Calculated properties

When Nb4FeSi [P4/mcc] is calculated with r2SCAN, the average Bader volume of Nb is 16.3 Å^3, the average Bader volume of Fe is 14.8 Å^3 and the average Bader volume of Si is 16.9 Å^3.